Computed values

## Sc6SnSe3 (P21/m)
r2SCAN results
Sc–Se nearest-neighbor distance: 2.58 Å
Sc–Sn nearest-neighbor distance: 2.91 Å

## tetragonal Li2BaPaF8 (I-4)
r2SCAN results
Li–F nearest-neighbor distance: 1.89 Å
Pa–F nearest-neighbor distance: 2.27 Å
Ba–F nearest-neighbor distance: 2.61 Å

## monoclinic YMg11Zn (C2/m)
r2SCAN results
Mg–Zn nearest-neighbor distance: 2.85 Å
distance between nearest magnesium atoms: 2.86 Å
Y–Mg nearest-neighbor distance: 3.54 Å

## hexagonal Ho6CoBi2 (P-62m)
r²SCAN+rVV10 results
Ho–Co nearest-neighbor distance: 2.81 Å
Ho–Bi nearest-neighbor distance: 3.23 Å